Computed values

According to r2SCAN+rVV10 on rev-vdW-DF2 geometries, an ordered monolayer of the phosphonic acid C6H7O3P (R-PO(OH)2 → RPO3H* + H*, R = phenyl, H* on a surface anion) on bare (001)-oriented monoclinic HfO2 surface (packing density 2.53 molecules/nm², 2 per supercell) (remark: this kind of calculation missed its lab check; such changes were mostly too negative; protons moved, so the layer isn't quite the equation's product; includes a rearrangement of the surface) has a change in work function on coating (the step in the vacuum level, with no band bending) of -2.33 eV.

According to r2SCAN (VASP), Sb_As at the (111) extrinsic stacking fault in gallium monoarsenide (GaAs) [F-43m] (charge state 0) has a relaxation volume (far from the fault) of 11.2 Å³.

According to HSE06 on r2SCAN geometries, an O atom (bonded to 4 In at 2.14 to 2.21 Å) in amorphous oxide of In and Ga in the atomic ratio 3:1 (defect-free quenched configuration #2) (remark: such values missed their lab check; a learned potential made the glass; the sign means little, as η is near 1) has a quadrupole coupling C_Q of ¹⁷O of -2.25 MHz.

At the RPBE at r2SCAN's lattice level, P_{Si}–Hf_{Si} in beta-trisilicon tetranitride (charge +1, C1 but nearly Cs symmetry, atom: the defect's P, with 4 N as neighbours) shows a single-atom (Einstein) wavenumber (stiffest axis, with all other atoms held) of 659 cm-1.